Simulation summary

* Co4Mn3Fe (space group Im-3m): HSE formation energy from the elements -0.14 eV per atom
* ordered PtIn0.2Al0.8 (space group P4/mmm): HSE formation energy from the elements -1.02 eV per atom
* Sn2In7 (space group P-31m): r2SCAN+SOC cell volume per atom 26.5 Å³ per atom
* TiZrSr2O6 (space group C2/m), (001)-plane biaxial strain: +1.6%: r2SCAN+D3(BJ)-ATM strain energy per atom 6.367 meV/atom, average in-plane normal stress (+ tensile, − compressive) 4.900 GPa
* double perovskite Sr2AlTaO6 (space group Fm-3m), +3% biaxial strain in the (110) plane, other dimensions held: r²SCAN (remark: without LO-TO splitting) highest Γ-point phonon frequency 803 cm⁻¹
* lanthanum lutetium oxide (LaLuO3) (space group P-6m2): GGA-PBEsol ω_max(Γ) of the simulation cell 624.0 cm⁻¹
* SnHf2As3 (space group P-4m2): SevenNet-0 (machine-learned potential) cell volume per atom 20.2 Å³ per atom
* NaK2AsBr2Cl4 (space group I4/mmm): r²SCAN cell volume per atom 29.2 Å³ per atom
* wolframite-type scandium niobate, under uniaxial strain of +1% in the [001] direction: r²SCAN (remark: without LO-TO splitting) highest Γ-point phonon frequency 819 cm⁻¹
* Ba2PtGa (space group R3m): r²SCAN (remark: doubtful) mean Fermi speed 2.366 10⁵ m/s
* NbRuPdCu (space group Pmmm), on the lattice of NbRuNiCu: DFT-LDA DOS near EF (about ±0.2 eV) 0.261 states/eV per atom, mean Fermi speed 4.772 10⁵ m/s
* Pt7Ni2 (space group P-31m), at 2.5 GPa: GGA-PBEsol (remark: without LO-TO splitting) highest Γ-point phonon frequency 220 cm⁻¹
* InB3P2As2 (space group Cm): r²SCAN cell volume per atom 15.7 Å³ per atom
* PbCd2SrTeSe3 (space group Pm): r2SCAN+rVV10 hole effective mass (harmonic mean over directions) 0.573 m₀
* Ga2NiZr6 (space group P-62m), external pressure of 4 GPa: HSE calculated VBM–CBM gap 0.00 eV
* CaMgSb (space group I4/mmm): PET-OMat-S (machine-learned potential) formation energy from the elements -0.71 eV per atom